Simulation summary

Task: estimate the HSE06 result for interstitial H in amorphous InGaZnO4 of low density (5.53 g/cm³) (168-atom sample no. 5) (remark: a learned potential made the glass; the activation energy is too high, to judge by measurements).
Answer: long-range migration barrier from the deepest site (charge +1) 1.53 eV